Computed values

* ordered GaP₀.₂As₀.₆Sb₀.₂ (space group Imm2), (010) surface, 8.1 Å film: HSE03 ionisation energy 5.0 eV
* InGa₂As₃ (space group C222₁), (110) surface, 16.5 Å film: HSE06 ionisation energy 4.9 eV
* TiVO4 (space group P21/m), (010) surface, 11.0 Å film: r²SCAN ionisation energy 5.3 eV
* In₂AlPSb₂ (space group I-4m2), (100) surface, 4.4 Å film: r²SCAN ionisation energy 5.0 eV